Simulation summary

Compound, Symmetry, System, Method, Remark, Result
ZnF2(110), -, "ligand transfer F* + HCOOH → HCOO* + HF, which hands HCOO to a top Zn atom (originally bonded to 5 F), 1.65 nm² cell", ωB97M-V//r2SCAN+rVV10, not checked against measurements; the product has a lower form, reaction energy from the separated reactants to the separated products -0.16 eV; desorption energy (E_des) of the gas-phase product 0.64 eV
inward migration of B at the Ni-terminated (100) surface of δ-Ni₂Si, -, "b < a < c convention, B at 1.9 atoms/nm², from its ground-state adsorption site into its ground-state site within 2.15 Å", BEEF-vdW on rescaled rev-vdW-DF2 geometries, not checked against measurements, zero-point-exclusive overall barrier height 0.65 eV
2H-S₂W, -, "carbon-carbon pair (C_S–C_S), 2H polytype, at the measured lattice, charge -2, D3h symmetry, local vibrational mode: the 3rd highest of 5, shared by the defect's C and C", RPBE, -, harmonic vibrational frequency 641 cm⁻¹
hydroxylated m-HfO₂(001) with 7.6 bridging OH per nm², -, "reaction O-H* + O-TiCl3* → (O)2TiCl2* + HCl (later ligand exchange; following O-H* + TiCl4 → O-TiCl3* + HCl; the grafted Ti is bonded to two O and one OH of the surface), A_cell = 1.06 nm²", rev-vdW-DF2//r2SCAN+rVV10, r2SCAN+rVV10 missed its lab check on barriers; no saddle was found, activation energy Ea 1.97 eV
reaction Al(C₂H₅)₃* → Al(C₂H₅)₂* + C₂H₅* on Al/Sc-terminated Al₃Sc(111) precovered with 3.4 N(CH₃)₂ per nm², -, slab cell with a surface area of 1.16 nm², r2SCAN+rVV10//rev-vdW-DF2, "the same calculation in rev-vdW-DF2 missed its lab check on clean surfaces' barriers; the layer rearranges into a higher form than its reference, and a lower one may exist", activation energy (Ea) relative to the adsorbed reactant state 0.68 eV
4H-SiC, P63mc, "Fe on C's site, 4H polytype, quasi-cubic (k) C site, charge +1, 1 unpaired electron, Fe relaxed off the site, like an interstitial beside a vacancy, no free-carrier scattering, averaged over directions", PBEsol (partly with r2SCAN force constants) + T-matrix and Boltzmann transport, "the same calculation in r2SCAN missed its lab check on dopants that give free carriers; the defect's scattering is probably a little low; leaves out scattering by the defect's spin or reorientation; may not be converged in the phonon mesh; from a small supercell, whose images affect the defect strongly", defect density threshold for 10% suppression of κph at T = 300 K 1.1e+18 cm⁻³; defect density threshold for 50% suppression of κph at T = 300 K 2.2e+19 cm⁻³
CdS, P6₃mc, "wurtzite, (0001)[21̄1̄0] shear, all other stress components relaxed", PBEsol, not checked against measurements, shear strain (engineering) at peak stress 28 %
gas-phase reaction Ru(cyclo[CHCHCHCHN])(EtCp) + SiH(OSiH3)3 → RuH(cyclo[CHCHCHCHN]) + Si(OSiH3)3(cyclo[C(CH2CH3)CHCHCHCH]), -, second reactant: a molecular model of a hydride; surface modeled: silica, ωB97X-D3(BJ), -, "length of the newly formed Ru–H bond in the first product 1.63 Å; Ru-H Mayer BO (bond formed, product 1) 0.92; charge on Ru in the first product from Hirshfeld population analysis 0.33 e; r_Si–C (new bond in product 2) 1.88 Å; Mayer bond order of the new Si-C bond in the second product 0.92; Hirshfeld partial charge on Si at the reaction center of the second product 0.55 e"
NV₂, P3̄1m, "gold substitutional on nitrogen, energetically preferred site among the inequivalent ones", RPBE on r2SCAN geometries, not checked against measurements, dissolution energy of Au with bulk Au and N₂ as reference states 7.26 eV
HfZrO4, Pc, "Sr on Hf's site next to Ti on Hf's site, an ordered alloy, in its lowest form at each charge", r2SCAN, the pair may not be bound; the supercell may bias an open shell's anisotropy; not checked against measurements, "lowest principal value of the defect elastic dipole, q = -4, Fermi energy at the valence-band maximum (expansion positive) 14.4 eV; elastic dipole tensor, middle principal component, q = -4, EF at VBM, positive if the defect expands the lattice 27.3 eV; P_max(q = -4, EF = E_VBM), largest eigenvalue of the elastic dipole tensor (positive = expansion) 39.1 eV"
amorphous In-Ga-O with In:Ga = 2:1, -, "O atom (bonded to 2 In and 2 Ga; to 2 In and 1 Ga without the defect; 3.14 Å from the defect) at interstitial H (charge -1; as a hydroxyl; nearest metals Ga at 2.4 Å, In at 2.5 Å, In at 2.7 Å, In at 2.7 Å and In at 2.8 Å)", LAK on r2SCAN geometries, "such values missed their lab check; a learned potential made the glass; metals trap two of the electrons, and in HSE06 such forms are almost never as stable as charge +1; the sign means little, as η is near 1", ¹⁷O QCC (C_Q) 3.21 MHz
MoS₂, -, "S primary knock-on atom (PKA), 2H stacking, 3 Mo nearest neighbours, 0 K, 150-atom cell with r2SCAN+rVV10 lattice parameters, initial velocity roughly 3° from [0001], at 47° to a bond, line of flight passing 0.2 Å from the S atom 3.1 Å ahead", r2SCAN molecular dynamics, -, maximum kinetic energy of any atom other than the PKA at a recoil energy of 32.6 eV 17.2 eV; maximum kinetic energy of any atom other than the PKA at a recoil energy of 35.7 eV 20.6 eV
fluorinated bixbyite In₂O₃(111) with 3.4 F/nm², -, "ligand transfer F* + Ga(NMe2)3 → NMe2* + GaF(NMe2)2, which hands NMe2 to a top In atom (originally bonded to 3 O and 3 F), 1.78 nm² slab cell", r2SCAN+rVV10, this method missed its lab check on barriers; a higher saddle may lie on the way; its electronic state is in doubt; the product has a lower form; the reagent may bind far more strongly at the surface's O, "max_(i<j) (Ej − Ei) along the reaction path, including desorption 4.25 eV"
amorphous In-Zn-O with In:Zn = 2:1, -, "O atom (bonded to 4 In; 2.99 Å from the defect) at an O vacancy (charge +2; the missing O was bonded to 4 In and 1 Zn; nearest metals Zn at 2.3 Å, In at 2.4 Å, In at 2.4 Å, In at 2.5 Å and In at 2.8 Å)", LAK on r2SCAN geometries, such values missed their lab check; a learned potential made the glass; includes a lasting rearrangement of the glass, ¹⁷O QCC (C_Q) 3.31 MHz
OH/Mo(321) with 1.2 preadsorbed C6H5C2H5 per nm², -, "1.67 nm² cell, PhEt: ethylbenzene", rev-vdW-DF2, -, net atoms-in-molecules (AIM) charge of the adsorbate -0.63 e; change in surface work function after adsorption -0.09 eV; highest harmonic wavenumber of the adsorbate 3632 cm⁻¹
amorphous In-Ga-O with In:Ga = 1:1, -, "O atom (bonded to 1 In and 2 Ga; 2.96 Å from the defect) at interstitial H (charge -1; as a hydroxyl; nearest metals Ga at 2.4 Å, In at 2.7 Å, In at 2.8 Å, Ga at 3.0 Å and Ga at 3.1 Å)", LAK on r2SCAN geometries, "such values missed their lab check; a learned potential made the glass; it may ionize in a larger cell; metals trap two of the electrons, and in HSE06 such forms are almost never as stable as charge +1", ¹⁷O QCC (C_Q) 3.95 MHz
sapphire (Al₂O₃), -, "fluorine-lanthanum pair (F_O–La_Al), charge 0, spin 1/2, about C1 symmetry, nucleus: F with 1 Al at 1.75 Å and 1 La at 2.22 Å, part of the defect, 2.72 Å from the atom with the most spin", HSE06, this charge is never the stable one; in a test radical the isotropic part was over 25% off the all-electron value, ¹⁹F principal hyperfine coupling constant (smallest in magnitude) 473 MHz; ¹⁹F principal hyperfine coupling constant (intermediate in magnitude) 487 MHz; principal value of A(¹⁹F) with the largest magnitude 802 MHz; core-polarization contribution to the isotropic ¹⁹F hyperfine constant -60.8 MHz
the reactant complex of the gas-phase ligand exchange Mo((CH3)3CN)2Cl2 + AlH3 → MoH((CH3)3CN)2Cl + AlH2Cl, -, singlet, PBE0-D3(BJ)//ωB97X-D3(BJ), not checked against measurements, ΔH_298 with respect to the isolated reactants -126.2 kJ mol⁻¹
AlAs, F-43m, "As on Al's site at the Al core of the 30° Shockley partial, Burgers vector 1/6⟨112⟩, line along ⟨110⟩, glide plane (111), core structure: glide set, with its core atoms paired along the line, one defect per 16.1 Å of line", HSE06 on r2SCAN geometries, "the same calculation in r2SCAN missed its lab check in Si; includes the potential of a charged line, which depends on the cell", "defect–dislocation binding energy at midgap EF, q = +2 at the core and q = +1 in the bulk, positive for attraction 1.82 eV; dislocation binding energy of the defect with charge +2, positive if attractive 2.17 eV; dislocation binding energy of the defect with charge +1, positive if attractive 1.70 eV"
wurtzite-structure ZnO(0001) fluorinated with 5.6 bridging F/nm², -, "etch step *ZnF2 + *O + HF(g) + HF(g) → *ZnF2-F + *O-H + HF(g), where F is shared with Zn and Zn (HF splitting its H-F bond over ZnF2 and O, with a second HF as the proton's relay), A_cell = 1.08 nm²", r2SCAN+rVV10, not checked against measurements; a barrierless path may exist; a higher saddle may lie on the way; other bonds change too; the polar slab has an unscreened field; the saddle covers only a later part of the step, "ΔE_overall (maximum of later-state minus earlier-state energy, incl. desorption) 1.11 eV"
H-terminated diamond(110), -, "reaction Cl(g) + H* → HCl(g) (abstraction by a radical) at a surface C atom, in-plane supercell area 1.07 nm²", rev-vdW-DF2//r2SCAN+rVV10, not checked against measurements; the surface has already gained unpaired spins, E_ads before reaction (negative = bound) -1.38 eV
PbSe, Fm3̄m, "cleavage fracture on (111) planes, cleaved between atomic layers 1.78 Å apart, one surface Se-terminated and the other Pb-terminated", r2SCAN, -, largest site magnetic moment with the two halves pulled rigidly apart by 2.6 Å 0.20 μB; largest site magnetic moment with the two halves pulled rigidly apart by 3.6 Å 0.27 μB
reaction CoCp(CO)2* → CoCp(CO)* + CO* on Co/Si-terminated CoSi(100) precovered with 6.4 Cl per nm², -, slab cell with a surface area of 1.56 nm², rev-vdW-DF2, "this method missed its lab check on clean surfaces' barriers; the barrier may be too high, as the path starts above the reactants' lowest state; any barrier to entering the layer is left out", "Ea,app (from the gas-phase reactant) -0.36 eV"
bromellite (BeO), -, "fluorine-lithium pair (F_O–Li_Be), charge 0, atom: O with 3 Be at 1.58 to 1.59 Å and 1 Li at 1.79 Å, 1.8 Å from the defect", PBEsol ΔSCF on r2SCAN geometries, such values missed their lab check, O 1s core-level shift (CLS) referenced to the ideal bulk crystal -0.86 eV